formula & system & method & remark & shortest bond from adsorbate F to surface Y [Å] & largest change in S-F bond length on adsorption [Å] \\
\hline
SF6 adsorbed on bare bixbyite Y2O3(111) & coverage 0.52 per nm², intact & r2SCAN+rVV10 & at best metastable, as a reacted form is lower in r2SCAN+rVV10 & 2.78 & 0.024 \\